Task: estimate the MS0 result for a strontium atom occupying a lanthanum lattice site (Sr_La) in intermetallic LaPtAuAl5 (Imm2) (1 out of 4).
Answer: density of states within about 0.4 eV of the Fermi level 0.285 states/eV per atom

Q: What does HSE03 give for intermetallic WCr2 (Fd-3m)?
A: The density of states within about 0.4 eV of the Fermi level is 0.907 states/eV per atom.

Q: What does DFT-PBEsol give for a niobium atom occupying a tantalum lattice site (Nb_Ta) in TaCoSi (tantalum cobalt silicide) (Pnma) (1 out of 8)?
A: The density of states within about 0.4 eV of the Fermi level is 0.468 states/eV per atom.

Task: estimate the DFT-PBEsol result for intermetallic Ag5Al7 (Cmmm).
Answer: density of states within about 0.4 eV of the Fermi level 0.314 states/eV per atom, shear modulus (Hill average) 24.17 GPa, Young's modulus (Hill average) 67.14 GPa and Poisson's ratio (Hill average) 0.389

Q: What does SG4 give for Sc4SbTe4 (C2/m)?
A: The density of states within about 0.4 eV of the Fermi level is 0.358 states/eV per atom.

Task: estimate the HISS result for a lithium atom occupying a copper lattice site (Li_Cu) in intermetallic Ag3Cu2 (I4/mmm) (1 out of 10) (remark: doubtful).
Answer: density of states within about 0.4 eV of the Fermi level 0.191 states/eV per atom

Q: What does DFT-PBEsol give for Ag5STe2 (C2/c)?
A: The density of states within about 0.4 eV of the Fermi level is 0.369 states/eV per atom.

Task: estimate the rev-vdW-DF2 result for a cadmium atom occupying a niobium lattice site (Cd_Nb) (5-fold site) in Ba2Nb5O9 (barium niobium oxide) (P4/mmm) (1 out of 10).
Answer: density of states within about 0.4 eV of the Fermi level 0.192 states/eV per atom